DFT results

Q: What does RPBE//rev-vdW-DF2 give for CH3OH(ads) → CH3O(ads) + H(ads) on Mo(110) at a CO precoverage of 12.5 nm⁻² (surface cell area 1.12 nm²) (remark: any barrier to entering the layer is left out)?
A: The transition-state level on the energy profile, with the gas-phase reactant as zero is 1.73 eV.